Calculated properties

Formula  System  Method  Remark  Isotropic hf interaction constant a of ⁶⁹Ga [MHz]  b(⁶⁹Ga) (axial hf term, A∥ = a + 2b) [MHz]
wurtzite gallium mononitride  Tc at the Ga position, charge +1, spin 1/2, about Cs symmetry, nucleus: Ga with 4 N at 1.93 to 1.98 Å, 3.15 Å from the atom with the most spin, mean of 4 alike  DD-PBE0 on HSE06 geometries  the isotropic part lacks core polarization  19.7  1.87